Simulation summary

Al<sub>7</sub>As<sub>2</sub>Sb<sub>5</sub> (R3m) | PBEsol | average electron effective mass: 0.10 m₀
ordered YSc<sub>0.5</sub>In<sub>0.5</sub>N<sub>2</sub> (P4/mmm) | HSE06 | average electron effective mass: 0.11 m₀
MgZnGe2As4 (I-4) | LAK | average electron effective mass: 0.08 m₀
Rb2TeBr3Cl3 (Cm) | vdW-DF3-opt1 (remark: doubtful) | average electron effective mass: 0.43 m₀
ordered LuIn<sub>0.5</sub>Ga<sub>0.5</sub>N<sub>2</sub> (Amm2) | PBEsol | average electron effective mass: 0.22 m₀
magnesium gallium oxide (Cmcm) | r2SCAN+D4 | average electron effective mass: 0.29 m₀
LiICl<sub>2</sub> (P6<sub>3</sub>/mmc) | GAM | average electron effective mass: 0.59 m₀
PbZn<sub>3</sub>TeS<sub>3</sub> (Pm) | r2SCAN+SOC | average electron effective mass: 0.41 m₀
BiPSe<sub>2</sub>I<sub>2</sub> (Pm) | rVV10 | average electron effective mass: 0.21 m₀
ordered Mg<sub>2</sub>Sn<sub>0.5</sub>Ge<sub>0.5</sub>O<sub>4</sub> (F-43m) | r2SCAN+D3(BJ)-ATM | average electron effective mass: 0.33 m₀
BiAsS3 (Pmn21) | LDA | average electron effective mass: 0.42 m₀
ordered Ba<sub>0.5</sub>Ca<sub>0.5</sub>N<sub>6</sub> (Pm) | r2SCAN | average electron effective mass: 1.93 m₀
CaMgSn<sub>2</sub>O<sub>6</sub> (Imm2) | r2SCAN | average electron effective mass: 0.33 m₀
Sr2TiO4 (Pbam) | PBEsol | average electron effective mass: 1.57 m₀
GeBi<sub>2</sub>Se<sub>4</sub> (R-3m) | HLE17 | average electron effective mass: 0.21 m₀
SrLi2Te2 (I4/mmm) | PBEsol (remark: doubtful) | average electron effective mass: 0.33 m₀
ordered LaAl<sub>0.5</sub>In<sub>0.5</sub>O<sub>3</sub> (R-3) | r2SCAN | average electron effective mass: 1.03 m₀
SrMgTi<sub>2</sub>O<sub>6</sub> (Fm-3m) | r2SCAN+D3(BJ) | average electron effective mass: 0.60 m₀
As1 Ba4 Br5 (#71) | r2SCAN | average electron effective mass: 0.50 m₀
Ba<sub>2</sub>Sc<sub>2</sub>O<sub>5</sub> (C2/m) | PBEsol | average electron effective mass: 0.94 m₀
In3GaS4 (R3m) | SG4 | average electron effective mass: 0.16 m₀
ZnCd3At8 (P-3m1) | rVV10 | average electron effective mass: 0.09 m₀
barium triselenide (Aea2) | r2SCAN+D3(BJ) | average electron effective mass: 0.63 m₀
FrRb<sub>3</sub>I<sub>4</sub> (Cmmm) | PBEsol | average electron effective mass: 0.32 m₀